Computed values

* Mo(110) (clean surface), MoOCl4 adsorbed on a full inhibitor layer of (dimethylamino)trimethylsilane (bound by SiMe3(NMe2) → SiC5H14N* + ½ H2; 2.0 per nm²), supercell area of 1.54 nm²: r²SCAN+rVV10 (remark: the inhibitors move aside, over an unknown barrier) d_min(Cl_molecule–Mo_surface) 2.55 Å, height of the precursor's Mo relative to the undisturbed layer's topmost non-H atom -1.0 Å, Bader net charge of the adsorbate -1.51 e